Calculated properties

compound	space group	system	functional	result	experiment
PtRuSi2Ti	#119	-	DFT-PBE	volume per atom 15.4 A^3/atom	-
zinc-blende GaSb	F-43m	-	PBEsol on HSE06 bands + spin-orbit coupling	isotropic average of the electron mobility at T = 300 K 35280 cm2/V·s; 300 K electron mobility averaged within the strain plane 35280 cm2/V·s; electron drift mobility at 300 K, perpendicular to the strain plane 35280 cm2/V·s; hole mobility at 300 K averaged over x, y and z 924.7 cm2/V·s; μ_h (strain-plane average, 300 K) 924.7 cm2/V·s; mobility of holes along the normal to the strained plane at T = 300 K 924.7 cm2/V·s	electron mobility 4000 cm²/(V s) (cubic, 300 K), hole mobility 1000 cm²/(V s) (zincblende, 300 K, intrinsic)
AsB2Sb	#115	under biaxial strain of -1.5% in the (001) plane	PET-OMAD-S+D3(BJ) (machine-learned potential)	average lattice thermal conductivity at 300 K 181.3 W/(m K); κ_L (⊥ c, 300 K) 201.0 W/(m K); c-axis phonon thermal conductivity κ_ph at T = 300 K 141.9 W/(m K); average lattice thermal conductivity of the isotopically pure crystal at 300 K 202.7 W/(m K)	-
fluorite calcium fluoride	-	at 8 gigapascals	HSE06@PBE	theoretical VBM–CBM gap 9.99 eV	CaF2 (Fm-3m) at ambient pressure: band gap 12.6 eV
Ru4Al3Si	Im-3m	-	DFT-PBEsol	D(E) averaged from about 0.4 eV below to about 0.4 eV above E_F 0.577 states/eV per atom; Hill-averaged shear modulus G_H 124.0 GPa; Young's modulus (Voigt–Reuss–Hill average) 317.1 GPa; ω_max(Γ) of the simulation cell 379.3 cm-1; alloy formation enthalpy from the Pm-3m parent compounds RuAl and RuSi -39.77 meV per atom; polycrystalline Poisson's ratio ν (Hill average) 0.278	-
LiHF2 (lithium bifluoride)	#166	-	HSE06@PBE	theoretical VBM–CBM gap 10.53 eV	-
GeSi	#187	-	PET-OMAD-S (machine-learned potential)	bulk modulus K 75 GPa	-
tetragonal rutile tin dioxide	-	-	MACE-MPA-0+D3(BJ) (machine-learned potential)	lowest ω_opt(Γ) (< 0 if imaginary) 99.33 cm-1	-